First-principles data

Measurements on unstrained C (diamond, Fd-3m) find a thermal conductivity of 2000 W/(m K) (type I). When diamond (C) (-2.4% (110) biaxial strain) is calculated with PET-OMAD-S (machine-learned potential), the κl,avg (300 K) is 2450 W m⁻¹ K⁻¹ and the direction-averaged lattice contribution to the thermal conductivity at 300 K with every element isotopically pure is 3186 W m⁻¹ K⁻¹. We ran PBEsol on Rb2ZnGeTe4 [I-42m] and found that its wavenumber of the lowest-lying optical phonon at the Brillouin zone centre (negative if imaginary) is 41.70 cm-1. We ran LAK on Hf4CoSi [I422] (remark: doubtful: it includes the strain energy of another functional's geometry) and found that its enthalpy of formation is -0.3 eV/atom. When Ru3CuAl2 [P3m1] is calculated with PET-OMAD-S (machine-learned potential) (remark: without LO-TO splitting), the top zone-centre optical mode is 357 cm-1. We ran r2SCAN on Si5C [P3m1] (at the lattice parameters of Ge5C) and found that its theoretical band-gap energy is 0.0 eV. We ran r2SCAN on CaSr3N2Br2 [R-3m] (remark: doubtful) and found that its orientationally averaged effective hole mass (harmonic average) is 2.423 m0. When Hg2Cd3S5 [R3m] (on the lattice of Hg2Zn3S5) is calculated with r2SCAN, the avg. NN distance rNN is 2.417 Å and the average distance from the Cd site to its 4 nearest neighbors is 2.418 Å. We ran r2SCAN on Cd3MgS4 [I-42m] and found that its highest Γ-point phonon frequency of the simulation cell is 340.1 cm-1. When IrV2C [R-3m] is calculated with PBEsol, the enthalpy of formation is -0.6 eV/atom. We ran r²SCAN+rVV10 on Cd2Ge2P3Sb [C2] and found that its electron effective mass m* is 0.08 m0. When CuF2 [Cmce] is calculated with HSE03, the theoretical band-gap energy is 3.7 eV. When WNi3 [P63/mmc] (on the lattice of WIr3) is calculated with HISS, the theoretical band-gap energy is 0.0 eV. When IrNbTaTi [F-43m] is calculated with HSE06, the density of states within about 0.2 eV of the Fermi energy is 0.662 states/eV per atom and the ⟨vF⟩ is 4.229 10⁵ m/s. We ran MACE-MPA-0 (machine-learned potential) on Ga3NAs2 [P3m1] (-1.2% (10-10) biaxial strain) and found that its strain energy is 1.760 meV/atom and its average in-plane normal stress (+ tensile, − compressive) is -1.171 GPa. We ran DD-PBE0 on Al2AsSb [P-4m2] (uniaxial strain ∥ [110]: -1.5%) and found that its theoretical lowest direct band-gap energy E_dir is 1.105 eV. We ran HSE06 on Cu2Pt [Cmcm] and found that its average volume per atom is 13 A^3/atom.